First-principles data

Crystal, Symmetry, Theory, Remark, Result
Cu7O6, P2/m, r²SCAN, -, maximum local magnetic moment 0.58 μB; μ0M 0.00 T; energy of the lowest non-ferromagnetic order relative to the ferromagnetic state -34.5 meV per magnetic atom
Fe2Al5Ge3, Cmc2_1, r²SCAN, -, maximum local magnetic moment 1.52 μB; μ0M 0.00 T; absolute value of the spin polarization at EF 0.00 %; energy of the lowest non-ferromagnetic order relative to the ferromagnetic state -22 meV per magnetic atom
CoO2 (cobalt dioxide), Ia-3, r2SCAN+U, -, maximum local magnetic moment 2.79 μB; μ0M 0.00 T; energy of the lowest non-ferromagnetic order relative to the ferromagnetic state -658.5 meV per magnetic atom
CrCoIrPdPtZn3, P-4m2, r²SCAN, -, maximum local magnetic moment 2.70 μB; μ0M 0.00 T; absolute value of the spin polarization at EF 0.00 %; energy of the lowest non-ferromagnetic order relative to the ferromagnetic state -87 meV per magnetic atom
Bi2NiS5, P-1, r2SCAN+rVV10, -, maximum local magnetic moment 1.05 μB; μ0M 0.03 T; absolute value of the spin polarization at EF 53 %
Li2SnV2O6, Pnma, r2SCAN+U, -, maximum local magnetic moment 1.52 μB; μ0M 0.00 T; energy of the lowest non-ferromagnetic order relative to the ferromagnetic state -34 meV per magnetic atom
Zr5Os2B8, Immm, r²SCAN, the magnetic order is undecided, maximum local magnetic moment 0.55 μB; μ0M 0.00 T; absolute value of the spin polarization at EF 0.00 %; energy of the lowest non-ferromagnetic order relative to the ferromagnetic state -2 meV per magnetic atom
Sn2VO4F, P2_1/c, r2SCAN+rVV10, -, maximum local magnetic moment 1.44 μB; energy of the lowest non-ferromagnetic order relative to the ferromagnetic state -1 meV per magnetic atom
Nd4Cu5O11, C2/m, r2SCAN+U, 4f moments left out, maximum local magnetic moment 0.61 μB; μ0M 0.00 T; energy of the lowest non-ferromagnetic order relative to the ferromagnetic state -34 meV per magnetic atom
Ba3Sn3N4, C2, r²SCAN, -, maximum local magnetic moment 0.22 μB; μ0M 0.00 T; absolute value of the spin polarization at EF 0.00 %; energy of the lowest non-ferromagnetic order relative to the ferromagnetic state -25 meV per magnetic atom
Ni2Pd9InSe2, P4/mmm, r²SCAN, the magnetic order is undecided, maximum local magnetic moment 1.31 μB; μ0M 0.12 T; absolute value of the spin polarization at EF 5 %
MgTi2VN4, I-4m2, PBEsol, -, maximum local magnetic moment 0.68 μB; μ0M 0.00 T; absolute value of the spin polarization at EF 0.00 %; energy of the lowest non-ferromagnetic order relative to the ferromagnetic state -19 meV per magnetic atom
SrMn3O4, P6_3mc, r2SCAN+U, -, maximum local magnetic moment 3.98 μB; μ0M 0.00 T; energy of the lowest non-ferromagnetic order relative to the ferromagnetic state -89 meV per magnetic atom
TiTcO4, C2/m, r2SCAN+U, -, maximum local magnetic moment 1.32 μB; μ0M 0.00 T; energy of the lowest non-ferromagnetic order relative to the ferromagnetic state -90 meV per magnetic atom
CrGa4Ge, C2, r²SCAN, -, maximum local magnetic moment 1.99 μB; μ0M 0.00 T; absolute value of the spin polarization at EF 0.00 %; energy of the lowest non-ferromagnetic order relative to the ferromagnetic state -13 meV per magnetic atom
NiTi4N3, P63/mmc, r²SCAN, the magnetic order is undecided, maximum local magnetic moment 0.16 μB; μ0M 0.03 T; absolute value of the spin polarization at EF 15 %; energy of the lowest non-ferromagnetic order relative to the ferromagnetic state -0.4 meV per magnetic atom
Ni2Bi, Pmma, r2SCAN+rVV10, the magnetic order is undecided, maximum local magnetic moment 0.88 μB; μ0M 0.27 T; absolute value of the spin polarization at EF 59 %; energy of the lowest non-ferromagnetic order relative to the ferromagnetic state 0.0 meV per magnetic atom
Cu2SiO4, P42/mcm, r2SCAN+U, -, maximum local magnetic moment 0.68 μB; μ0M 0.00 T; energy of the lowest non-ferromagnetic order relative to the ferromagnetic state -13 meV per magnetic atom
VCr2CoAs3, C2/m, r2SCAN+rVV10, the magnetic order is undecided, maximum local magnetic moment 2.92 μB; μ0M 0.24 T; absolute value of the spin polarization at EF 23 %; energy of the lowest non-ferromagnetic order relative to the ferromagnetic state -80 meV per magnetic atom
La2Co2S5, P-4m2, r2SCAN+rVV10, -, maximum local magnetic moment 2.27 μB; μ0M 0.00 T; absolute value of the spin polarization at EF 0.00 %; energy of the lowest non-ferromagnetic order relative to the ferromagnetic state -160 meV per magnetic atom
ZnNiO2, Fd-3m, r2SCAN+U, -, maximum local magnetic moment 1.69 μB; μ0M 0.00 T; energy of the lowest non-ferromagnetic order relative to the ferromagnetic state -5 meV per magnetic atom
NiIn2Te4, P-3m1, r²SCAN, -, maximum local magnetic moment 1.20 μB; μ0M 0.00 T; energy of the lowest non-ferromagnetic order relative to the ferromagnetic state -95 meV per magnetic atom
Gd2Zn2O5, Pca21, r²SCAN, -, maximum local magnetic moment 6.83 μB; μ0M 0.00 T; energy of the lowest non-ferromagnetic order relative to the ferromagnetic state -4 meV per magnetic atom
SrCu3O3, Cmmm, r²SCAN, -, maximum local magnetic moment 0.51 μB; μ0M 0.00 T; absolute value of the spin polarization at EF 0.00 %; energy of the lowest non-ferromagnetic order relative to the ferromagnetic state -93 meV per magnetic atom
Sc2Fe3Si3, Cmcm, r²SCAN, -, maximum local magnetic moment 2.55 μB; μ0M 0.00 T; absolute value of the spin polarization at EF 0.00 %; energy of the lowest non-ferromagnetic order relative to the ferromagnetic state -26 meV per magnetic atom
CuMgO2, C2/m, r2SCAN+U, -, maximum local magnetic moment 0.68 μB; μ0M 0.00 T; energy of the lowest non-ferromagnetic order relative to the ferromagnetic state -5 meV per magnetic atom
ScZrMn3Ga, P6_3mc, r²SCAN, -, maximum local magnetic moment 3.44 μB; μ0M 0.00 T; absolute value of the spin polarization at EF 0.00 %; energy of the lowest non-ferromagnetic order relative to the ferromagnetic state -8 meV per magnetic atom
Cr8B, P-4m2, r²SCAN, -, maximum local magnetic moment 2.47 μB; μ0M 0.00 T; absolute value of the spin polarization at EF 0.00 %
LaFe5P3, P4mm, r²SCAN, -, maximum local magnetic moment 2.55 μB; μ0M 0.66 T; absolute value of the spin polarization at EF 6 %
Cu2O(O2)(SeO3), P-1, r2SCAN+rVV10, -, maximum local magnetic moment 0.64 μB; μ0M 0.00 T
BaLa3O3, Pm-3m, r²SCAN, the magnetic order is undecided, maximum local magnetic moment 0.09 μB; μ0M 0.08 T; absolute value of the spin polarization at EF 15 %
CrTa18Nb4VS16, Pm, r2SCAN+rVV10, the magnetic order is undecided, maximum local magnetic moment 1.86 μB; μ0M 0.01 T; absolute value of the spin polarization at EF 77 %; energy of the lowest non-ferromagnetic order relative to the ferromagnetic state 1.3 meV per magnetic atom